Hf0.5Zr0.5O2, tetragonal, S.G. P42/nmc, cation sites 6.25% Y and 6.25% Ta (in-plane lattice fixed to the polar phase's (001) plane at -2% biaxial strain, most stable orientation of this phase, one Hf14Zr14Y2Ta2O64 special quasirandom structure) was studied in r²SCAN+rVV10, where its theoretical density equals 8.348 g/cm³ and its effective phonon frequency of the polar modes equals 189 1/cm.